{"compound": "LaMg2", "space_group": "P63/mmc", "method": "GGA-PBEsol", "density of states within about 0.4 eV of the Fermi energy [states/eV per atom]": 1.099}
{"compound": "WZrGe2Si2", "space_group": "Amm2", "method": "GGA-PBE", "density of states within about 0.4 eV of the Fermi energy [states/eV per atom]": 0.352}
{"compound": "TaMo2N3", "space_group": "P-6m2", "system": "ε_[0001] = -2%, uniaxial", "method": "GGA-PBEsol", "density of states within about 0.4 eV of the Fermi energy [states/eV per atom]": 0.395, "strain energy Es [meV atom⁻¹]": 9.125, "uniaxial normal stress (compression negative) [GPa]": -14.91}
{"compound": "Na9Sn4", "space_group": "Cmcm", "method": "r2SCAN+rVV10", "density of states within about 0.4 eV of the Fermi energy [states/eV per atom]": 0.274}